| crystal | case | method | remark | result |
|---|---|---|---|---|
| adsorbate-free Ta(110) | surface Ta atom (bonded to H and 10 Ta, and to N of the adsorbate; level with the adsorbate-free surface's top heavy atom) beside the adsorbed product of the step NH3 → NH2* + H* (NH3 dissociates at a bond to H), adsorbed at a surface density of 0.81 × 10¹⁴ per cm² | PBEsol ΔSCF on r2SCAN+rVV10 geometries | the product may have lower forms | core-level Ta 4f7/2 binding energy (from the Fermi level, calibrated to one measured line) 22.11 eV; core-level Ta 4f7/2 binding-energy shift (relative to the substrate's own line) 0.55 eV |
| bare cubic TaN(100), distorted | surface Ta atom (bonded to 5 N and H; 0.7 Å below the adsorbate-free surface's top heavy atom) beside intact adsorbed Ta(NMe2)5, coverage 0.65 per nm² | PBEsol ΔSCF on r2SCAN+rVV10 geometries | its lab check passed, but had no case like this; the thin slab distorts; the surface is metastable, as it has a lower form; partly dissociated, with a bond stretched by over 18%; the slab is probably too thin, so it may be 0.4 eV off; its calibration, in a metal, may not carry over | core-level Ta 4f7/2 binding energy (from the Fermi level, calibrated to one measured line) 23.74 eV |